First-principles data

r²SCAN+D3(BJ)-ATM gives tin substituting for phosphorus (Sn_P) in Ag5PO4Se (P4/nmm, no. 129) (sublattice concentration 1/4) a substitution energy of 5.7 eV.
DFT-PBEsol gives As substituting for Si (site 4 of 5) in Si4C (C2) (1 in 32) a substitution energy of 1.4 eV.
rev-vdW-DF2 predicts that phosphorus substituting for sulfur (P_S) in ordered WS0.5Se0.5Te (P3m1, no. 156) (sublattice concentration 1/4) has a substitution energy of 1.3 eV.
DFT-HSE06 predicts that ruthenium substituting for rhodium (Ru_Rh) in RhAsS (Pca2_1, no. 29) (sublattice concentration 1/8) (remark: doubtful: it includes the strain energy of another functional's geometry) has a substitution energy of 1.5 eV.
SG4 gives Al substituting for Pt in Y2PtAg (P4/mmm) (1 in 8) (remark: doubtful: it includes the strain energy of another functional's geometry) a substitution energy of 1.4 eV.
DFT-PBEsol predicts that V substituting for W in WMoS2Se2 (Pmn21) (1 in 4) (remark: doubtful: it includes the strain energy of another functional's geometry) has a substitution energy of -0.1 eV.
rVV10 gives gallium substituting for aluminum (Ga_Al) in InAlTe3 (R3m, no. 160) (sublattice concentration 1/7) a substitution energy of 0.2 eV.
DFT-HSE06 gives sulfur substituting for selenium (S_Se) (next to 3 Cd and 1 Zn) in ordered Cd0.75Zn0.25Se0.5Te0.5 (Pm, no. 6) (sublattice concentration 1/8) (remark: doubtful: it includes the strain energy of another functional's geometry) a substitution energy of 0.0 eV.
DFT-r2SCAN predicts that titanium substituting for phosphorus (Ti_P) in Ag3PSe4 (Pmn2_1, no. 31) (sublattice concentration 1/4) has a substitution energy of -2.5 eV.
DFT-PBEsol predicts that Te substituting for Se in Sc4As3Se (Cmmm) (1 in 4) has a substitution energy of 1.2 eV.
mBEEF predicts that iron substituting for hafnium (Fe_Hf) in 1T-hafnium ditelluride (P-3m1, no. 164) (sublattice concentration 1/9) (remark: doubtful: it includes the strain energy of another functional's geometry) has a substitution energy of 3.2 eV.
N12 gives silver substituting for rhodium (Ag_Rh) in RhPdCuIn (F-43m, no. 216) (sublattice concentration 1/8) (remark: doubtful) a substitution energy of 0.7 eV.
r²SCAN+rVV10 gives Ga substituting for In (site 2 of 4) in Ni6CuIn5 (P-6m2) (1 in 15) a substitution energy of -0.4 eV.
DFT-r2SCAN predicts that oxygen substituting for nitrogen (O_N) in Fe7InN2 (Fm-3m, no. 225) (sublattice concentration 1/8) has a substitution energy of -0.6 eV.
r²SCAN+SOC predicts that zirconium substituting for tantalum (Zr_Ta) in Ta2MoMn (P4/mmm, no. 123) (sublattice concentration 1/16) has a substitution energy of 0.6 eV.
MACE-MPA-0+D3(BJ) (machine-learned potential) gives sodium substituting for calcium (Na_Ca) in CaGe2O5 (Pbam, no. 55) (sublattice concentration 1/4) a substitution energy of 4.4 eV.